Simulation summary

According to PBEsol + transition-state theory with r²SCAN vibrations, yttrium monosilicide (YSi) (Cmcm) (no deviation from stoichiometry) (remark: the same calculation in r2SCAN missed its lab check on diffusion in compounds; a lower path may exist) has a local Arrhenius slope at 300 °C, as an activation energy, of the net-transport (not tracer) diffusivity of Y in the b direction of 4.93 eV, a log10 D_Y (cm²/s) at 100 °C, ∥ b, net transport, not tracer of -66.3, a log10 D_Y (cm²/s) at 300 °C, ∥ b, net transport, not tracer of -43.0 and a log10 D_Y (cm²/s) at 400 °C, ∥ b, net transport, not tracer of -36.6.